Computed values

formula & space group & case & method & remark & result \\
\hline
Ir5AuZn6 & Immm & - & r²SCAN & - & EFG V$_{zz}$ (Au) -4.78 ×10²¹ V/m²; EFG asymmetry parameter η at the Au site 0.87; size of the Au NMR quadrupolar coupling C$_{Q}$ 63.2 MHz; highest-frequency Au NQR line 35.4 MHz \\
anatase titanium(IV) oxide & - & interstitial Pd atom, in the growth that favours it most & r²SCAN with HSE06 band edges & - & formation energy with the Fermi level at midgap 0.53 eV \\
AgCuO2 & Pmmm & - & r²SCAN & - & single-crystal elastic constant C44 1.6 GPa; single-crystal elastic constant C66 0.8 GPa \\
diantimony tritelluride & P-3m1, no. 164 & p-type conduction & HSE06 + SOC & - & peak relaxation-time-normalized power factor at 300 K 14 ×10¹⁰ W/(m K² s); peak relaxation-time-normalized power factor at 600 K 40 ×10¹⁰ W/(m K² s); peak relaxation-time-normalized power factor at 900 K 72 ×10¹⁰ W/(m K² s) \\
a-Ti$_{0.9}$Be$_{0.1}$O$_{1.9}$ in contact with GaN & - & - & r²SCAN & a learned potential made the glass & gate insulator density ρ$_{ins}$ 3.192 g/cm³; high-frequency dielectric constant of the insulator 4.401 \\
Ca$_{2}$PtZn$_{7}$ & P-4m2, no. 115 & - & r²SCAN & - & EFG V$_{zz}$ (Pt) -4.42 ×10²¹ V/m²; EFG asymmetry parameter η at the Pt site 0.00 \\
Sc$_{4}$IrZn$_{2}$Ga & R-3m, no. 166 & 193Ir Mössbauer effect & r²SCAN & - & electric quadrupole splitting at the iridium nucleus 0.63 mm/s; EFG V$_{zz}$ (Ir) 4.08 ×10²¹ V/m²; EFG asymmetry parameter η at the Ir site 0.00 \\
Ti2CrPt & P4/mmm & - & r²SCAN & - & EFG V$_{zz}$ (Pt) -25.4 ×10²¹ V/m²; EFG asymmetry parameter η at the Pt site 0.00 \\
1L-MoSe$_{2}$/1L-BiTeBr & - & - & r²SCAN+rVV10 & unreliable, as it has next to no gap & interface dipole -0.025 eV \\
YIr2Al5 & Immm & 193Ir Mössbauer spectrum & r²SCAN & - & electric quadrupole splitting at the iridium nucleus 1.21 mm/s; EFG V$_{zz}$ (Ir) 7.10 ×10²¹ V/m²; EFG asymmetry parameter η at the Ir site 0.82 \\
BaCaMnSe$_{3}$ & Cmcm, no. 63 & - & r²SCAN + SOC & - & orbital moment μ$_{L}$ of Mn for spins parallel to [1 0.11 0] 0.019 μ_B; orbital moment μ$_{L}$ of Mn for spins parallel to [1 −0.82 0] 0.017 μ_B \\
LiGd$_{2}$AsS$_{2}$ & Immm, no. 71 & - & r²SCAN shifted to the HSE06 gap & - & α at 589 nm (direct transitions only) 7.7 per μm \\